Calculated properties

crystal	symmetry	functional	elastic-constant Debye temperature TD [K]
CsGaF4	P4/mmm	DFT-PBEsol	323.0
BaSrSe2O8	R-3	HISS+SOC	272.5
Hf2ZnN	Cmcm	DFT-PBEsol	391.8
La2CF2	P-3m1	DFT-PBEsol	360.4
VPt2Ag	P4/mmm	DFT-HSE06	303.6
TaIr	I41/amd	DFT-HSE06	305.9
NbRu5	Cmmm	DFT-PBEsol	482.8
ScPdGa	P-6m2	DFT-HSE06	320.1